formula  space group  system  theory  remark  result
Pd2Pt6In  Imm2  -  BLYP  -  computed band gap 0.00 eV
V4GaPb  P4/mmm  -  WC  -  power reflection coefficient at 589 nm 53.87 %; refractive index n (λ = 589 nm) 4.333; absorption index k at 589 nm 3.021; refractive index n (λ = 193 nm) 1.391; absorption index k at 193 nm 2.617
BeSnPBi  Cc  -  GGA-PBEsol  -  compression modulus 59 GPa
FeIr3  Pm-3m  -  r²SCAN  not the ground state; doubtful  atomic volume 13.3 Å^3/atom
LiAg2Cl3  Cmcm  -  r²SCAN  -  electron band mass 0.35 mₑ
BaB2O4  R3c  +1% uniaxial strain along [0001]  DFT-LDA  -  computed minimum direct band gap 4.711 eV
BaMgAg2Al  I-4m2  -  GGA-PBEsol  without LO-TO splitting  maximum zone-center phonon frequency (no LO-TO splitting) 230 cm-1
La2SiBr2  P-3m1  -  rev-vdW-DF2  -  cell length a 4.385 Å; c-axis length 9.890 Å; crystallographic density D_x 4.695 g/cm3; avg. NN distance r_NN 3.064 Å
Ag3Ge  Pmmn  -  WC  -  computed band gap 0.00 eV
MgY2Se4  I-4  -  HSE  -  atomic volume 33.6 Å^3/atom
MoRu2Ni  P4/mmm  lattice fixed to that of NbRu2Ni  WC  -  near-Fermi-level density of states (DOS, window half-width ≈ 0.2 eV) 0.769 states/eV per atom; average Fermi velocity 4.054 10⁵ m/s; largest local spin magnetic moment μ_spin 0.000 μ_B
ScCu2Al3  P6/mmm  lattice fixed to that of YCu2Al3  rMS-RPBEl  -  near-Fermi-level density of states (DOS, window half-width ≈ 0.2 eV) 0.297 states/eV per atom
SrCd4Ge3  P4/mmm  -  optB88-vdW  -  near-Fermi-level density of states (DOS, window half-width ≈ 0.2 eV) 0.218 states/eV per atom
Zr2VS4Te2  Cm  shear strain of +3% between the [010] and [001] directions  r2SCAN+D3(BJ)  -  computed band gap 0.00 eV
Ga2PAs  P4/mmm  -  HSE  -  near-Fermi-level density of states (DOS, window half-width ≈ 0.2 eV) 0.424 states/eV per atom; average Fermi velocity 8.634 10⁵ m/s
VAu  P4/mmm  -  WC  -  enthalpy of formation 0.04 eV per atom